Computed values

formula, case, method, remark, initial-state Ga 1s core-level binding energy shift relative to the Ga average in the defect-free film [eV], "Ga 1s binding energy shift in the initial-state approximation, relative to the same atom without the defect [eV]"
amorphous gallium-zinc oxide (5:1 Ga:Zn), "Ga atom (bonded to 5 O; 3.99 Å from the defect) at an O vacancy (charge 0; the missing O was bonded to 3 Ga; nearest metals Ga at 1.6 Å, Ga at 1.7 Å, Ga at 2.1 Å, Zn at 2.8 Å and Ga at 3.0 Å)", r2SCAN, not checked against measurements; a learned potential made the glass; with the core hole its sign may differ, -0.37, -0.02
amorphous Ga-Zn oxide (Ga:Zn = 2:1), "Ga atom (bonded to 4 O; 3.10 Å from the defect) at interstitial H (charge -1; as H on metal; nearest metals Ga at 1.6 Å, Ga at 2.0 Å, Ga at 2.5 Å, Ga at 3.1 Å and Zn at 3.4 Å)", r2SCAN, "not checked against measurements; a learned potential made the glass; usually not the lowest form at this charge; without the cell's charged background, about 0.2 eV higher per unit of positive charge; with the core hole its sign may differ", 0.07, -0.01